[HSE06 hybrid DFT] a Si dangling bond (backed by three N) with added H near the interface of Si3N4 on the polar faces of GaN, 5.1 Å into the amorphous Si3N4 from interface 2, the N face, (000-1), of GaN against Si3N4 (remark: one site in one model; a lower structure may be missing; a form with H as a separate proton is probably lower; not checked against measurements): binding energy (positive if bound) relative to interstitial H 1.8 Å into the amorphous Si3N4 (Fermi level at the VBM of GaN) = -3.41 eV